HfO<sub>2</sub>:Be (Pca2₁, 3.12% cation-site substitution, 1.56% of O sites vacant for charge balance), (001) film at -2% biaxial strain, one quasi-random Hf31BeO63 cell by r2SCAN+rVV10 -> mean Born effective charge of Be 2.02 e, mean Born effective charge of Hf 5.19 e, mean Born effective charge of O -2.59 e
beryllium-doped tetragonal Hf<sub>0.5</sub>Zr<sub>0.5</sub>O<sub>2</sub> (space group P42/nmc) with Be on 3.12% of its cation sites and compensating vacancies on 1.56% of its O sites, clamped to the polar phase's (001) plane at -2% biaxial strain, in its own lowest orientation, one quasi-random Zr16Hf15BeO63 cell by r2SCAN+rVV10 -> mean Born effective charge of Be 2.02 e, mean Born effective charge of Hf 5.27 e, mean Born effective charge of Zr 5.37 e, mean Born effective charge of O -2.65 e
beryllium-doped tetragonal HfO<sub>2</sub> (space group P42/nmc) with Be on 9.38% of its cation sites and compensating vacancies on 4.69% of its O sites, stress-free, one quasi-random Hf29Be3O61 cell by r2SCAN+rVV10 (remark: the tetragonal cell is distorted, and is tetragonal only on average) -> mean Born effective charge of Be 1.96 e, mean Born effective charge of Hf 5.10 e, mean Born effective charge of O -2.52 e
polar orthorhombic (Pca21) Hf0.5Zr0.5O2 with Be on 9.38% of the cation sites and compensating vacancies on 4.69% of the O sites, stress-free, one quasi-random Zr15Hf14Be3O61 cell by r2SCAN+rVV10 -> mean Born effective charge of Be 2.07 e, mean Born effective charge of Hf 5.12 e, mean Born effective charge of Zr 5.23 e, mean Born effective charge of O -2.56 e
wurtzite BeO doped with 50% Mg on the cation sites, stress-free, one quasi-random Be24Mg24O48 cell by r2SCAN+rVV10 -> mean Born effective charge of Be (perpendicular to c) 1.81 e, mean Born effective charge of Be (along c) 1.84 e, mean Born effective charge of Mg (perpendicular to c) 1.86 e, mean Born effective charge of Mg (along c) 2.02 e, mean Born effective charge of O (perpendicular to c) -1.83 e, mean Born effective charge of O (along c) -1.93 e
tetragonal (P42/nmc) Hf0.5Zr0.5O2 with Be on 6.25% of the cation sites and compensating vacancies on 3.12% of the O sites, stress-free, one quasi-random Hf15Zr15Be2O62 cell by r2SCAN+rVV10 -> mean Born effective charge of Be 2.01 e, mean Born effective charge of Hf 5.19 e, mean Born effective charge of Zr 5.31 e, mean Born effective charge of O -2.61 e